First-principles data

1. 2H-CuAlO2 (space group P63/mmc), -4.5% uniaxial strain along [1-100], other dimensions held: rigid-ion Morse (force field) strain-induced change in total energy -5.462 meV/atom, tension-positive uniaxial stress -10.36 GPa
2. Hg2STe (space group P-4m2), +2% biaxial strain in the (001) plane: PBEsol+D3(BJ) strain-induced change in total energy 2.509 meV/atom, avg. in-plane stress (+ = tension) 0.713 GPa
3. Mg2ZnO3 (space group I4/mmm, tetragonal), ε_[001] = -0.8%, uniaxial: PET-OMat-S+D3(BJ) (machine-learned potential) strain-induced change in total energy 0.428 meV/atom, tension-positive uniaxial stress -1.840 GPa
4. K2PtS2 (space group Immm, orthorhombic), biaxial ε∥ = +3%, (010) plane: PBEsol strain-induced change in total energy 12.43 meV/atom, avg. in-plane stress (+ = tension) 2.737 GPa
5. GaAlAs2 (space group P3m1, trigonal), (0001) biaxial strain, ε∥ = +1.5%, ε⊥ = 0: PBEsol strain-induced change in total energy 5.267 meV/atom, avg. in-plane stress (+ = tension) 2.484 GPa
6. zinc blende BeS, (111) biaxial strain, ε∥ = -1.5%, ε⊥ = 0: r2SCAN strain-induced change in total energy 5.461 meV/atom, avg. in-plane stress (+ = tension) -4.029 GPa
7. SrSn4Se5 (space group Immm, orthorhombic), ε_[010] = -2%, uniaxial: r2SCAN strain-induced change in total energy 4.828 meV/atom, tension-positive uniaxial stress -2.853 GPa
8. PbSi4C (space group Imm2, orthorhombic), ε_[010] = -2.4%, uniaxial: PET-OMat-S (machine-learned potential) strain-induced change in total energy 4.039 meV/atom, tension-positive uniaxial stress -2.770 GPa